With rev-vdW-DF2, we obtain for Hf(CH3OH)(MeCp)2(NH) adsorbed on Hf/N-terminated HfN(100) (remark: a pose with a barely broken bond is lower; some starts fell apart, so it may be short-lived) a minimum adsorbate–surface Hf–N distance of 2.36 Å, a shortest bond from adsorbate Hf to surface Hf of 3.16 Å, a minimum adsorbate–surface C–Hf distance of 2.38 Å, a minimum adsorbate–surface H–Hf distance of 2.33 Å, a minimum adsorbate–surface O–Hf distance of 2.27 Å and a minimum adsorbate–surface N–Hf distance of 2.05 Å.